Calculated properties

TM predicts that MgHgSe2 (space group I-42d) (+2% uniaxial strain along [001]) has an atomic volume of 28 Å³/atom. WC gives Co2GeLaSi (space group I4mm) a calculated Eg of 0.0 eV. SCAN predicts that TiCuAl4 (space group I4/mmm) has a density of states within about 0.2 eV of the Fermi energy of 0.830 states/eV per atom. HSE predicts that Hf3Ni2Cu (space group P4/mmm) has a minimum optical phonon frequency ω_min at the Γ point (imaginary modes negative) of 36.08 1/cm.